{"compound": "Mo4 Ta2 W3", "space_group": "#164", "method": "r2SCAN", "Mo–Mo nearest-neighbor distance [angstrom]": 2.70, "d_NN(W–Mo) [angstrom]": 2.73, "d_NN(Ta–Mo) [angstrom]": 2.75}
{"compound": "Bi6 O12 Pb1", "space_group": "#148", "method": "r2SCAN", "d_NN(Pb–O) [angstrom]": 2.18, "d_NN(Bi–O) [angstrom]": 2.20}
{"compound": "Ag1 Cs2 Se4 Ta1", "space_group": "#70", "method": "r²SCAN+rVV10", "d_NN(Ta–Se) [angstrom]": 2.42, "d_NN(Ag–Se) [angstrom]": 2.64, "d_NN(Cs–Se) [angstrom]": 3.62}
{"compound": "Bi2AlSe2BrCl4", "space_group": "P-1", "method": "r²SCAN+rVV10", "d_NN(Al–Cl) [angstrom]": 2.14, "d_NN(Bi–Se) [angstrom]": 2.79, "d_NN(Bi–Br) [angstrom]": 3.17}
{"compound": "LaY3Mg4", "space_group": "P4/mmm", "method": "r2SCAN", "d_NN(Y–Mg) [angstrom]": 3.30, "d_NN(La–Mg) [angstrom]": 3.38}
{"compound": "Au1 O1", "space_group": "#88", "method": "r2SCAN", "d_NN(Au–O) [angstrom]": 2.02}
{"compound": "MgPd7Sb2", "space_group": "I4/mmm", "method": "r2SCAN", "d_NN(Pd–Sb) [angstrom]": 2.63, "d_NN(Mg–Pd) [angstrom]": 2.79, "Pd–Pd nearest-neighbor distance [angstrom]": 2.79}
{"compound": "Ce1 Ge2 Mn2", "space_group": "#139", "method": "r2SCAN", "d_NN(Mn–Ge) [angstrom]": 2.54, "d_NN(Ce–Ge) [angstrom]": 3.20}
{"compound": "La5Ge2Bi", "space_group": "I4/mcm", "method": "r2SCAN", "d_NN(La–Ge) [angstrom]": 3.07, "d_NN(La–Bi) [angstrom]": 3.56}
{"compound": "Cs1 Lu1 Po2", "space_group": "#166", "method": "r²SCAN+rVV10", "d_NN(Lu–Po) [angstrom]": 3.13, "d_NN(Cs–Po) [angstrom]": 3.82}
{"compound": "Ag2 Te4 Tm1 Y1", "space_group": "#35", "method": "r²SCAN+rVV10", "d_NN(Ag–Te) [angstrom]": 2.87, "d_NN(Tm–Te) [angstrom]": 2.98, "d_NN(Y–Te) [angstrom]": 3.03}
{"compound": "B5 Nd1 O10 Zn1", "space_group": "#14", "method": "r2SCAN", "d_NN(B–O) [angstrom]": 1.34, "d_NN(Zn–O) [angstrom]": 2.04, "d_NN(Nd–O) [angstrom]": 2.34}
{"compound": "C18H15ClN4O2", "space_group": "P-1", "method": "r²SCAN+rVV10", "d_NN(H–O) [angstrom]": 0.98, "d_NN(H–N) [angstrom]": 1.04, "d_NN(C–H) [angstrom]": 1.08, "N–N nearest-neighbor distance [angstrom]": 1.27, "d_NN(C–N) [angstrom]": 1.32, "d_NN(C–O) [angstrom]": 1.33}
{"compound": "PdInGa5", "space_group": "P4/mmm", "method": "r2SCAN", "d_NN(Pd–Ga) [angstrom]": 2.59, "d_NN(In–Ga) [angstrom]": 2.91}
{"compound": "Al5 Y3", "space_group": "#62", "method": "r2SCAN", "Al–Al nearest-neighbor distance [angstrom]": 2.67, "d_NN(Y–Al) [angstrom]": 2.95}
{"compound": "As1 P1 Sc4 Te2", "space_group": "#10", "method": "r2SCAN", "d_NN(Sc–P) [angstrom]": 2.64, "d_NN(Sc–As) [angstrom]": 2.69, "d_NN(Sc–Te) [angstrom]": 2.96}
{"compound": "Ag2 Cl6 Sn1 Zn1", "space_group": "#146", "method": "r2SCAN", "d_NN(Zn–Cl) [angstrom]": 2.42, "d_NN(Ag–Cl) [angstrom]": 2.65, "d_NN(Sn–Cl) [angstrom]": 2.76}
{"compound": "Hf1 Mn1 Te4", "space_group": "#10", "method": "r²SCAN+rVV10", "d_NN(Mn–Te) [angstrom]": 2.74, "d_NN(Hf–Te) [angstrom]": 2.84}
{"compound": "I6 In1 Na2 Tl1", "space_group": "#146", "method": "r²SCAN+rVV10", "d_NN(In–I) [angstrom]": 2.93, "d_NN(Na–I) [angstrom]": 3.13, "d_NN(Tl–I) [angstrom]": 3.34}
{"compound": "Bi1 Lu3 O14 Sn4", "space_group": "#166", "method": "r2SCAN", "d_NN(Sn–O) [angstrom]": 2.04, "d_NN(Lu–O) [angstrom]": 2.22, "d_NN(Bi–O) [angstrom]": 2.35}
{"compound": "CdZnAsI", "space_group": "R3m", "method": "r²SCAN+rVV10", "d_NN(Zn–As) [angstrom]": 2.42, "d_NN(Cd–As) [angstrom]": 2.54, "d_NN(Cd–I) [angstrom]": 2.95}
{"compound": "C7H11O15S2Sc3", "space_group": "#2", "method": "r²SCAN+rVV10", "d_NN(H–O) [angstrom]": 0.96, "d_NN(H–C) [angstrom]": 1.08, "d_NN(C–O) [angstrom]": 1.25, "C–C nearest-neighbor distance [angstrom]": 1.38, "d_NN(O–S) [angstrom]": 1.44, "d_NN(Sc–O) [angstrom]": 2.03}
{"compound": "Gd4NCl5", "space_group": "C2/m", "method": "r2SCAN", "d_NN(Gd–N) [angstrom]": 2.36, "d_NN(Gd–Cl) [angstrom]": 2.74}
{"compound": "YThAl6", "space_group": "P-6m2", "method": "r2SCAN", "Al–Al nearest-neighbor distance [angstrom]": 2.70, "d_NN(Y–Al) [angstrom]": 3.13, "d_NN(Th–Al) [angstrom]": 3.15}